First-principles data

Compound & Symmetry & Case & Functional & Remark & Substitution energy [eV] \\
\hline
L12 CoPt$_3$ & - & tin substitutional on cobalt (Sn$_{Co}$), 1-in-8 replacement & BEEF-vdW & doubtful: it includes the strain energy of another functional's geometry & -0.8 \\
SrRuIr$_2$Ga$_4$ & R$\bar{3}$m & sodium substitutional on strontium (Na$_{Sr}$), 1-in-4 replacement & DFT (PBEsol) & - & 1.6 \\
ordered Cd$_{0.375}$Zn$_{0.625}$Te & Pmm2 & chlorine substitutional on tellurium (Cl$_{Te}$) (site 5 of 6), 1-in-16 replacement & DFT-LDA & doubtful: it includes the strain energy of another functional's geometry & 0.1 \\
Zr$_6$VSb$_2$ & P31m & lead substitutional on antimony (Pb$_{Sb}$), 1-in-6 replacement & DFT (PBEsol) & - & 1.3 \\
Au1 Ba8 N2 & P-1, #2 & N-site O (ON), 1 in every 6 substituted & DFT (PBEsol) & - & -3.6 \\
ZrTe$_5$ & Cmcm & bismuth substitutional on zirconium (Bi$_{Zr}$), 1-in-6 replacement & vdW-DF-C09 & doubtful: it includes the strain energy of another functional's geometry & 3.9 \\
Ta$_3$Ir & Pm$\bar{3}$n & hafnium substitutional on tantalum (Hf$_{Ta}$), 1-in-24 replacement & DFT (PBEsol) & doubtful & 0.0 \\
B11 TiAu & P4/nmm & palladium substitutional on gold (Pd$_{Au}$), 1-in-16 replacement & DFT (PBEsol) & - & -0.2 \\
PtNi$_3$Si$_5$ & P3m1 & indium substitutional on silicon (In$_{Si}$) (site 5 of 5), 1-in-20 replacement & PET-OMat-S (machine-learned potential) & - & 1.4 \\
BeCdGe$_2$As$_4$ & I$\bar{4}$ & bismuth substitutional on cadmium (Bi$_{Cd}$), 1-in-5 replacement & HSE06 hybrid DFT & doubtful: it includes the strain energy of another functional's geometry & 2.6 \\
magnetite (Fe$_3$O$_4$) & - & chlorine substitutional on oxygen (Cl$_{O}$), 1-in-16 replacement & HSE06 hybrid DFT & doubtful: it includes the strain energy of another functional's geometry & 1.8 \\
corundum-type In$_2$S$_3$ & - & rhenium substitutional on indium (Re$_{In}$), 1-in-12 replacement & r2SCAN meta-GGA & - & 2.1 \\